Crystal  Functional  Remark  Result
Nd(0001) (P6$_3$/mmc)/AlAs(110) (F$\bar{4}$3m) interface  r2SCAN+rVV10  this method failed a lab check: work of separation  interface separation energy 2.07 J m-2
PbZrO$_3$(001) (Pbam)/PbS(100) (Fm$\bar{3}$m) interface  r2SCAN+rVV10  -  interface separation energy 1.28 J m-2; smallest cross-interface atomic separation 2.59 Å; interfacial dipole -0.415 eV
CuCrO$_2$(01$\bar{1}$2) (R$\bar{3}$m)/GaAs(110) (F$\bar{4}$3m) interface  r2SCAN+rVV10  -  interface separation energy 0.631 J m-2; smallest cross-interface atomic separation 2.05 Å; interfacial dipole -0.290 eV
RbLuS$_2$(0001) (R$\bar{3}$m)/ZnS(110) (F$\bar{4}$3m) interface, lattice match 2  r2SCAN+rVV10  -  interface separation energy 0.183 J m-2; smallest cross-interface atomic separation 3.49 Å; interfacial dipole -1.61 eV
Fd-3m Si(100) on R-3 CaPtF6(11-20)  r2SCAN+rVV10  -  interface separation energy 4.03 J m-2; smallest cross-interface atomic separation 1.60 Å; interfacial dipole -0.907 eV
Pnma NiSi(011) on R-3m YOF(0001)  r2SCAN+rVV10  this method failed a lab check: work of separation  interface separation energy 0.443 J m-2
SrV$_2$O$_6$(100) (Pnma)/BaF$_2$(111) (Fm$\bar{3}$m) interface  r2SCAN+rVV10  -  interface separation energy 0.234 J m-2; smallest cross-interface atomic separation 2.34 Å; interfacial dipole 0.634 eV
C2/c Nb2O5(100) on Fm-3m Xe(111)  r2SCAN+rVV10  -  interface separation energy 0.177 J m-2; smallest cross-interface atomic separation 3.42 Å; interfacial dipole 0.0555 eV
FePt(100) (P4/mmm)/Cu$_2$SnS$_3$(010) (Cc) interface  r2SCAN+rVV10  this method failed a lab check: work of separation  interface separation energy 1.96 J m-2
I4/mmm Sr3Ti2O7(001) on P63/mmc MoSe2(0001)  r2SCAN+rVV10  -  interface separation energy 0.429 J m-2; smallest cross-interface atomic separation 3.25 Å; interfacial dipole -0.532 eV
ScVO$_4$(100) (I4$_1$/amd)/TiO$_2$(110) (P4$_2$/mnm) interface  r2SCAN+rVV10  -  interface separation energy 1.01 J m-2; smallest cross-interface atomic separation 2.08 Å; interfacial dipole -0.0193 eV
BaF$_2$(111) (Fm$\bar{3}$m)/BaSiO$_3$(001) (P2$_1$2$_1$2$_1$) interface  r2SCAN+rVV10  -  interface separation energy 0.476 J m-2; smallest cross-interface atomic separation 2.60 Å; interfacial dipole 0.534 eV
Au(111) (Fm$\bar{3}$m)/CaCl$_2$(100) (Pnnm) interface  r2SCAN+rVV10  this method failed a lab check: work of separation  interface separation energy 0.335 J m-2
Ni(111)/WO$_3$($\bar{1}$01) (monoclinic tungsten trioxide structure)  r2SCAN+rVV10  this method failed a lab check: a work of adhesion's change between two substrates  work of interfacial separation per unit area 0.960 J m-2; work of adhesion W$_{ad}$ (at most 2γ_metal) 0.962 J m-2; Young–Dupré contact angle 128 degrees
Co$_2$Si(101) (Pnma)/CuBS$_2$(110) (I$\bar{4}$2d) interface  r2SCAN+rVV10  this method failed a lab check: work of separation  interface separation energy 1.87 J m-2
Ta$_2$Ni(211) (I4/mcm)/AlGa$_3$N$_4$(010) (Cm) [wurtzite (11-20)] interface  r2SCAN+rVV10  this method failed a lab check: work of separation  interface separation energy 3.29 J m-2
TaB(010) (Cmcm)/Ag$_2$MoO$_4$(110) (Fd$\bar{3}$m) interface  r2SCAN+rVV10  this method failed a lab check: work of separation  interface separation energy 3.81 J m-2
BaCO$_3$(100) (Pnma)/Na$_2$O(111) (Fm$\bar{3}$m) interface  r2SCAN+rVV10  -  interface separation energy 0.340 J m-2; smallest cross-interface atomic separation 2.32 Å; interfacial dipole 0.429 eV
PbSe(111) (Fm$\bar{3}$m)/TlSbTe$_2$(0001) (R$\bar{3}$m) interface  r2SCAN+rVV10  -  interface separation energy 0.797 J m-2; smallest cross-interface atomic separation 3.15 Å; interfacial dipole 0.0310 eV
TiAl$_3$(101) (I4/mmm)/NbFeSb(110) (F$\bar{4}$3m) interface, lattice match 2  r2SCAN+rVV10  this method failed a lab check: work of separation  interface separation energy 3.12 J m-2
LaAlO$_3$(11$\bar{2}$0) (R$\bar{3}$c)/Na$_2$S$_5$(011) (Pnma) interface  r2SCAN+rVV10  -  interface separation energy 0.350 J m-2; smallest cross-interface atomic separation 2.29 Å; interfacial dipole 0.417 eV
In(101) (I4/mmm)/LaH$_2$(111) (Fm$\bar{3}$m) interface  r2SCAN+rVV10  -  interface separation energy 1.38 J m-2; smallest cross-interface atomic separation 2.87 Å; contact potential difference (CPD) 1.41 eV
Zn(0001) (P6$_3$/mmc)/La$_2$BiO$_2$(101) (I4/mmm) interface  r2SCAN+rVV10  -  interface separation energy 0.877 J m-2; smallest cross-interface atomic separation 2.08 Å; contact potential difference (CPD) 2.32 eV
Al$_5$C$_3$N(0001) (P6$_3$/mmc)/MoSe$_2$(0001) (P6$_3$/mmc) interface, lattice match 2  r2SCAN+rVV10  -  interface separation energy 0.407 J m-2; smallest cross-interface atomic separation 3.19 Å; interfacial dipole -0.273 eV
Cmc21 Rb2Se3(010) on Cmce Bi2TeO6(010)  r2SCAN+rVV10  -  interface separation energy 0.735 J m-2; smallest cross-interface atomic separation 2.68 Å; interfacial dipole -2.51 eV
Sr$_2$SnS$_4$(010) (Ama2)/GaAs(110) (F$\bar{4}$3m) interface  r2SCAN+rVV10  -  interface separation energy 0.705 J m-2; smallest cross-interface atomic separation 2.45 Å; interfacial dipole -1.48 eV
Si(100) (Fd$\bar{3}$m)/Ba$_2$OTe(001) (P4/nmm) interface  r2SCAN+rVV10  -  interface separation energy 0.759 J m-2; smallest cross-interface atomic separation 2.69 Å; interfacial dipole 1.88 eV
R-3c TeO3(01-12) on P2/c ScTaO4(010)  r2SCAN+rVV10  -  interface separation energy 1.91 J m-2; smallest cross-interface atomic separation 1.94 Å; interfacial dipole 2.03 eV
K$_2$Se(110) (Fm$\bar{3}$m)/BaO(100) (Fm$\bar{3}$m) interface, lattice match 2  r2SCAN+rVV10  -  interface separation energy 0.373 J m-2; smallest cross-interface atomic separation 2.89 Å; interfacial dipole 0.380 eV
Co$_2$MnGe(110) (Fm$\bar{3}$m)/HfGeTe$_4$(010) (Cmc2$_1$) interface  r2SCAN+rVV10  this method failed a lab check: work of separation  interface separation energy 0.992 J m-2
CuAlO$_2$(10$\bar{1}$0) (P6$_3$/mmc)/ZnGeAs$_2$(100) (I$\bar{4}$2d) interface  r2SCAN+rVV10  -  interface separation energy 0.753 J m-2; smallest cross-interface atomic separation 2.13 Å; interfacial dipole -0.338 eV
MgSb$_2$O$_6$(001) (P4$_2$/mnm)/BaS(100) (Fm$\bar{3}$m) interface, lattice match 2  r2SCAN+rVV10  -  interface separation energy 1.91 J m-2; smallest cross-interface atomic separation 2.58 Å; interfacial dipole 2.76 eV